Computed values

vdW-DF-cx run on Cu2InSeS2 (Cc) (remark: doubtful: it includes the strain energy of another functional's geometry) finished: formation energy = -0.38 eV/atom
r2SCAN run on HgMgO2 (Pmmn, orthorhombic) finished: formation energy = -1.56 eV/atom
PET-MAD-S 1.6 (machine-learned potential) run on Pb2CaTe3 (C2/m, monoclinic) finished: formation energy = -0.97 eV/atom
r2SCAN run on WV4C4O (R-3m, rhombohedral) finished: formation energy = -0.72 eV/atom
r2SCAN run on Ti3RuZn2 (I4/mmm), I4/mmm order with 56% unlike pairs finished: formation energy = -0.40 eV/atom
HSE06 run on Al5P2AsSb2 (P1) finished: formation energy = -0.49 eV/atom
PBEsol run on Al2Ga5As5Sb2 (R3m, rhombohedral) finished: formation energy = -0.25 eV/atom
r2SCAN run on Nb2LiKS6 (R3, rhombohedral) finished: formation energy = -1.25 eV/atom
r2SCAN run on Ga4CdS7 (C2/c, monoclinic) finished: formation energy = -0.78 eV/atom
HSE06 run on CaRbSbBr6 (P-31c, trigonal) finished: formation energy = -1.53 eV/atom
LDA run on RuCo (P-3m1, trigonal) (remark: doubtful: it includes the strain energy of another functional's geometry) finished: formation energy = 0.35 eV/atom
rev-vdW-DF2 run on Zr2WS4Se2 (P-6m2, hexagonal) finished: formation energy = -1.16 eV/atom
r²SCAN+rVV10 run on Zn2CdMgO4 (P3m1, trigonal) (remark: doubtful: it includes the strain energy of another functional's geometry) finished: formation energy = -1.85 eV/atom
HSE06 run on ScPS2 (C2/c, monoclinic) (remark: doubtful: it includes the strain energy of another functional's geometry) finished: formation energy = -0.91 eV/atom
BEEF-vdW run on CoRbC4O4 (I-4, tetragonal) (remark: doubtful: it includes the strain energy of another functional's geometry) finished: formation energy = -0.94 eV/atom
PBEsol run on Au4Pd3Ti2 (C2/m, monoclinic) finished: formation energy = -0.50 eV/atom
PBEsol run on V2ZnO (Cmcm) finished: formation energy = -0.99 eV/atom
PET-OMat-S (machine-learned potential) run on FePt2Ni (Pmmm) finished: formation energy = -0.20 eV/atom
HSE06 run on Ga2CuPS2 (I-4m2, tetragonal) finished: formation energy = -0.65 eV/atom
r2SCAN run on Zn2MgTe3 (I-4m2, tetragonal) (remark: doubtful: it includes the strain energy of another functional's geometry) finished: formation energy = -0.71 eV/atom
HSE06 run on AuTlS2 (Cmcm, orthorhombic) finished: formation energy = -0.16 eV/atom
revTPSS run on AlFeCo (I4mm, tetragonal) finished: formation energy = -0.28 eV/atom
r2SCAN run on ZrSrSb2 (R-3m, rhombohedral) finished: formation energy = -1.01 eV/atom
MS1 run on Al2Fe5Cr (I4/mmm, tetragonal) (remark: doubtful: it includes the strain energy of another functional's geometry) finished: formation energy = -0.12 eV/atom